CdP2O6 [P-31m] was studied in PET-MAD-S 1.6 (machine-learned potential), where its bulk modulus equals 183 GPa.
Hf2Ti2CN3 [Pmmm] was studied in GGA-PBEsol, where its bulk modulus equals 281 GPa.